DFT results

According to HSE06 ΔSCF on r²SCAN+rVV10 geometries, a C atom (in C4H10AlO; bonded to H, O and 2 C) of the adsorbed product of the step N-H* + AlMe2(OiPr) → N-AlMe(OiPr)* + CH4 on α-cristobalite SiO2(101) with 4.9 NH2 per nm² (coverage 0.61 per nm²) (remark: not checked against measurements; one of several forms of this termination; the surface is metastable, as it has a lower form; the product may have lower forms) has a carbon 1s core-electron binding energy shift (ΔCEBE) relative to C bonded to H, O and 2 C in gaseous (CH3)2AlOCH(CH3)2 of -1.50 eV.
According to HSE06 ΔSCF on r²SCAN+rVV10 geometries, a C atom (in C6H18N3Zr; bonded to 3 H and N; one of 6 alike) of the adsorbed product of the step O-H* + Zr(NMe2)4 → O-Zr(NMe2)3* + HNMe2 on chlorinated α-Al2O3(0001), with 5.1 terminal Cl and 5.1 bridging OH per nm² (adsorption density 0.73 nm⁻²) (remark: not checked against measurements; the product may have lower forms) has a C 1s core-level shift (CLS) vs. gas-phase Zr(NMe2)4 C bonded to 3 H and N, mean of 8 alike atoms of 1.51 eV.
According to r²SCAN ΔSCF on r²SCAN+rVV10 geometries, a C atom (bonded to H and 2 C; one of 5 alike) of intact adsorbed aniline on amorphous HfO2 with 6.7 OH groups/nm² (adsorption density 0.84 nm⁻²) (remark: not checked against measurements; one small patch, and a learned potential made the glass) has a carbon 1s core-level binding-energy shift relative to C bonded to H and 2 C in gaseous aniline, a mean over 5 such atoms of -0.45 eV, an initial-state part of the C 1s shift (relative to C bonded to H and 2 C in gaseous aniline, a mean over 5 such atoms) of 0.64 eV and a final-state (screening) part of the C 1s shift (relative to C bonded to H and 2 C in gaseous aniline, a mean over 5 such atoms) of -1.09 eV.
At the PBEsol ΔSCF on r²SCAN+rVV10 geometries level, a C atom (in C12H29N3Ta; bonded to 3 H and C; C-C 1.53 Å) of reacted Ta(NtBu)(NEt2)3 (split into C12H29N3Ta (on O and Zr) and C4H10N (on Zr)) on pristine monoclinic ZrO2(-111) (adsorption density 0.56 nm⁻²) (remark: not checked against measurements; other products may be lower) shows a core-level C 1s binding-energy shift (relative to C bonded to 3 H and C in gaseous Ta(NtBu)(NEt2)3, C-C 1.53 Å) of -0.14 eV.